Formula; Case; Functional; Remark; Result
OH(ads) on F-precovered Rh(111) with an F areal density of 9.9 × 10^14 cm⁻²; supercell area of 1.01 nm²; optB88-vdW//rev-vdW-DF2; the same calculation in rev-vdW-DF2 missed its lab check on clean surfaces; "E_f (vs. H2O(g), H2(g)) 0.14 eV; change in adsorption energy relative to the clean surface (positive = weaker binding) 0.19 eV"
Ir(PF3)4(ads) on N-precovered Ir(111) with an N areal density of 3.7 × 10^14 cm⁻²; supercell area of 1.61 nm²; r²SCAN+rVV10//rev-vdW-DF2; "the same calculation in rev-vdW-DF2 missed its lab check on clean surfaces; an adsorbed state may be short-lived"; ΔE_form (ref. Ir(s), HF(g), PH3(g), H2(g)) -9.88 eV
AlH(acac)/Pt(111); acac: acetylacetonate; r²SCAN+rVV10//rev-vdW-DF2; "the same calculation in rev-vdW-DF2 missed its lab check; a pose with a barely broken bond is lower; some starts fell apart, so it may be short-lived"; ΔE_form (ref. Al(s), CH4(g), H2O(g), H2(g)) 1.83 eV
OH(ads) on F-precovered Mo(321) with an F areal density of 10.8 × 10^14 cm⁻²; supercell area of 1.11 nm²; rev-vdW-DF2; this method missed its lab check on clean surfaces; "E_f (vs. H2O(g), H2(g)) -1.01 eV; change in adsorption energy relative to the clean surface (positive = weaker binding) 0.80 eV"
CH3CCHC(CH2)O adsorbed on Ni/Si-terminated NiSi(010) (axes b < a < c); -; r²SCAN+rVV10//rev-vdW-DF2; the same calculation in rev-vdW-DF2 missed its lab check; formation energy referenced to gas-phase CH4, H2O and H2 3.72 eV
SiHCl2 on CoSi2(111), Si-terminated, precovered with iPr-dad (0.7 nm⁻²); 1.49 nm² cell, iPr-dad: 1,4-diisopropyl-1,4-diazabutadiene; optB88-vdW//rev-vdW-DF2; the same calculation in rev-vdW-DF2 missed its lab check on clean surfaces; formation energy referenced to gas-phase HCl, SiH4 and H2 -2.91 eV
In_Al defect near the interface between amorphous Al2O3 and the amorphous InGaZn4O7 beneath it; 0.3 Å into the amorphous Al2O3 from interface 2, at a site bonded to 4 O, Fermi level at the VBM of amorphous InGaZn4O7, against tetragonal In and fcc Al; r2SCAN meta-GGA; "one site in one model; not checked against measurements"; formation energy for a defect charge of 0 4.45 eV
O vacancy in amorphous In–La–O with a cation ratio In:La of 5:1; site mean, E_F set to the CBM, μ = ½E(O2); HISS; "a learned potential made the glass; not checked against measurements"; energy of formation for charge state +2 3.87 eV